First-principles data

AuMe3(PMe3) adsorbed on α-cristobalite SiO2(101) with 4.9 single silanols per nm², coverage 0.61 per nm², intact by HSE06-D3//r²SCAN+rVV10 (remark: the same calculation in r2SCAN+rVV10 missed its lab check) → binding energy to the surface (negative if bound) -1.08 eV